{"compound": "bare tungsten(110)", "system": "H2O adsorbed on a full inhibitor layer of butylphosphonic acid (bound by BuPO3H2 → PC4H10O3* + ½ H2; 5.4 per nm²), 1.48 nm² of surface per supercell", "method": "r²SCAN+rVV10", "d(O_ads–W_surf), shortest [Å]": 2.22, "d(O_ads–H_surf), shortest [Å]": 1.39, "d(H_ads–O_surf), shortest [Å]": 1.44, "largest O-H bond stretch on adsorption [%]": 6, "total Bader charge of the adsorbed molecule [e]": 0.02}